## brownmillerite Sr₂In₂O₅ [Ima2, #46]
r2SCAN+rVV10 results
elastic shear modulus: 46 GPa
modulus of elasticity: 122 GPa

## BiGeTe₃ [P3̄1m, #162]
r2SCAN+rVV10 results
elastic shear modulus: 13 GPa
modulus of elasticity: 33 GPa

## MgNb₂O₆ [Pbcn, #60]
r2SCAN results
elastic shear modulus: 76 GPa
modulus of elasticity: 195 GPa

## Sc₁₆Cu₃₂AgGa₁₅ [Im3̄m, #229]
r2SCAN results
elastic shear modulus: 43 GPa
modulus of elasticity: 115 GPa

## spinel Co₂GeO₄
r2SCAN+U results
elastic shear modulus: 77 GPa
modulus of elasticity: 205 GPa

## BaGa₂Sb₂ [Pnma, #62]
r2SCAN+rVV10 results
elastic shear modulus: 29 GPa
modulus of elasticity: 71 GPa

## TmBi₂O₄Br [P4/mmm, #123]
r2SCAN results
elastic shear modulus: 44 GPa
modulus of elasticity: 111 GPa

## Y2Ir2Al [Immm]
r2SCAN results
elastic shear modulus: 44 GPa
modulus of elasticity: 119 GPa

## tetradymite (Bi2Te2S) [R-3m]
r2SCAN+D4 results
elastic shear modulus: 17 GPa
modulus of elasticity: 42 GPa

## ZrSnS₃ [Pnma, #62]
r2SCAN+rVV10 results
elastic shear modulus: 20 GPa
modulus of elasticity: 51 GPa

## CdAs₂ [Pna2₁, #33]
r2SCAN+rVV10 results
elastic shear modulus: 22 GPa
modulus of elasticity: 58 GPa

## MgFeP4O12 [C2/c]
r2SCAN+U results
elastic shear modulus: 43 GPa
modulus of elasticity: 106 GPa

## Sc₇Rh₂Te₂ [Imm2, #44]
r2SCAN+rVV10 results
elastic shear modulus: 36 GPa
modulus of elasticity: 95 GPa

## Sc₂Ir₂Al [Immm, #71]
r2SCAN results
elastic shear modulus: 50 GPa
modulus of elasticity: 136 GPa

## ZrTaSb [I4/mmm, #139]
PBEsol results
elastic shear modulus: 45 GPa
modulus of elasticity: 123 GPa

## LaCu2Sb2 [P4/nmm]
r2SCAN+rVV10 results
elastic shear modulus: 28 GPa
modulus of elasticity: 75 GPa

## HfVSi [P4/nmm, #129]
r2SCAN results
elastic shear modulus: 80 GPa
modulus of elasticity: 207 GPa

## Gd₃YO₆ [R3̄, #148]
r2SCAN+rVV10 results
elastic shear modulus: 58 GPa
modulus of elasticity: 155 GPa

## anti-La2O3-type Mg₃N₂
r2SCAN results
elastic shear modulus: 49 GPa
modulus of elasticity: 130 GPa

## Ti₃AlN [Cmcm, #63]
LDA results
elastic shear modulus: 110 GPa
modulus of elasticity: 270 GPa

## skutterudite Sn3Ir2Te3 [R-3]
r2SCAN+rVV10 results
elastic shear modulus: 59 GPa
modulus of elasticity: 147 GPa

## Th₃Pt₃Sb₄ [I4̄3d, #220]
r2SCAN results
elastic shear modulus: 60 GPa
modulus of elasticity: 155 GPa

## Ag₂MgSiSe₃S [Pc, #7]
r2SCAN results
elastic shear modulus: 15 GPa
modulus of elasticity: 41 GPa

## Sr5Ta4O15 [P-3m1]
r2SCAN results
elastic shear modulus: 63 GPa
modulus of elasticity: 164 GPa